Calculated properties

We ran DFT (PBEsol) on diffusion of the pair of substitutional Ta and a vacancy on Si sites along the Σ11 (113)[1-10] symmetric tilt grain boundary in fluorite NiSi2 (remark: not checked against measurements) and found that its defect formation energy at the boundary minus that of the same defect in bulk NiSi2 is -1.69 eV.